Computed values

Compound & Symmetry & Case & Theory & Remark & Result \\
\hline
SiC & P63mc, hexagonal & As substituting for Si at an a-type threading edge dislocation (TED), 4H polytype, b = 1/3⟨11-20⟩, line direction [0001], slip plane (1-100), lowest-energy core found, defect spacing 10.1 Å along the line & dielectric-dependent r²SCAN hybrid on r²SCAN geometries & the same calculation in r2SCAN missed its lab check in Si; may not be converged with the cell's size; a better reconstructed core would probably bind less & binding energy to the dislocation (positive = attractive) for a mid-gap Fermi level, charge state 0 at the core and +1 in the bulk 1.64 eV \\
Si & Fd-3m, cubic & arsenic interstitial at the Lomer edge dislocation, Burgers vector 1/2⟨110⟩, line along ⟨110⟩, glide plane (001), core structure: 5/7 ring, one defect per 15.4 Å of line & dielectric-dependent r²SCAN hybrid on r²SCAN geometries & the same calculation in r2SCAN missed its lab check; the crystal between the cell's cores is strongly sheared & binding energy to the dislocation (positive = attractive) for a mid-gap Fermi level, charge state -1 at the core and 0 in the bulk 3.26 eV \\
InP & F-43m, cubic & Ge substituting for In at the In-core 60° perfect dislocation, Burgers vector 1/2⟨110⟩, line along ⟨110⟩, glide plane (111), core structure: glide set, with a 5/7 ring and a single period, one defect per 16.7 Å of line & dielectric-dependent r²SCAN hybrid on r²SCAN geometries & the same calculation in r2SCAN missed its lab check in Si; includes the potential of a charged line, which depends on the cell & binding energy to the dislocation in charge state +1 (positive = attractive) 0.51 eV \\